First-principles data

HfNbMn₂ intermetallic (Fm3̄m, cubic) | optB88-vdW | net magnetic moment μ 0.1 Bohr magnetons per atom